Simulation summary

compound, symmetry, case, functional, remark, "low-T effective defect formation energy, E_f^eff, for the on-stoichiometry crystal [eV]"
RuSi, #221, Ru_Si, r2SCAN + dilute-defect thermodynamics, not checked against measurements, 4.63
Al3Pd2, #164, "Vac_Al, Al 1a site", RPBE + dilute-defect thermodynamics, not checked against measurements, 1.61